Simulation summary

We ran revTPSS on MgCoNi (space group Imma) (remark: the magnetic order is undecided) and found that its largest atomic moment is 1.55 μB, its magnetisation is 0.56 T, its size of the spin polarisation at Fermi level is 47 % and its lead of parallel spins over the best other order is 1 meV per magnetic atom.
We ran r²SCAN on orthorhombic Y₆CdTl₅ (space group Cmmm) (remark: the magnetic order is undecided) and found that its largest atomic moment is 0.11 μB, its magnetisation is 0.04 T, its size of the spin polarisation at Fermi level is 3 % and its lead of parallel spins over the best other order is 1 meV per magnetic atom.